Calculated properties

RhNiSi3Ge in P2_1/m by DFT-r2SCAN -> ρ 6.079 g cm⁻³, avg. NN distance r_NN 2.358 angstrom, unit-cell edge length a 6.801 angstrom, lattice constant b 3.932 angstrom, lattice parameter c 6.892 angstrom, angle β between the conventional lattice vectors a and c 109.2 degrees
FeCoNi2B4 in Pm, -1.5% uniaxial strain along [100] by DFT-r2SCAN -> longest center-to-vertex distance in the Co coordination polyhedron 2.133 angstrom, ⟨ε_⊥⟩ 0.497 %
RbErS2 in R-3m, at 2 GPa by DFT-r2SCAN -> largest local magnetic moment (spin contribution) 2.803 μ_B
Li7Mn5O12 in P2/m, -3% biaxial strain in the (100) plane, other dimensions held by DFT-PBEsol (remark: doubtful) -> energy relative to the unstrained structure 16.31 meV per atom
Mg3Y2Co2 in C2/m, +1.5% biaxial strain in the (010) plane by DFT-r2SCAN -> mean density of states in a window of roughly ±0.2 eV centred on E_F 0.693 states/eV per atom, energy relative to the unstrained structure 1.708 meV per atom, mean in-plane normal stress in the tension-positive convention 0.856 GPa
Sn2PtSe6 in C2/m by rev-vdW-DF2 -> lowest optical-branch frequency at the BZ center (negative for an imaginary mode) 51.67 cm-1
kyanite (Al2SiO5), -1% biaxial strain in the (001) plane by DD-r2SCANH (remark: doubtful: a label or description may not fit the structure that was computed) -> calculated bandgap 9.87 eV [observed: unstrained Al2SiO5 (kyanite, P-1): band gap = 9.4 eV (300 K, normal-incidence specular reflectance)]
TaRh2Al5 in I4/mmm, at 6 GPa by rev-vdW-DF2 -> mean density of states in a window of roughly ±0.2 eV centred on E_F 0.161 states/eV per atom